compound, case, method, remark, "lg of the substrate-to-substrate uptake rate ratio, Mo(110) divided by Ta2O5, T = 250 °C", "lg of the substrate-to-substrate uptake rate ratio, Mo(110) divided by Ta2O5, T = 350 °C"
"bare molybdenum(110) versus amorphous Ta2O5, OH coverage 4.7 nm⁻²", "initial uptake of bis(cyclopentadienyl)dihydridomolybdenum with no inhibitor, P_prec = 10 Pa", transition-state theory on r2SCAN+rVV10 (no better than guessing on published processes), "this method missed its lab check on sticking probabilities; first steps on ideal surfaces, not a film's selectivity; one patch of a glass that a learned potential made; the slab has a lower form; this approach missed its lab check on selectivity; uptake on Mo(110) may be too high; uptake on Ta2O5 may be too low", 6.2, 5.9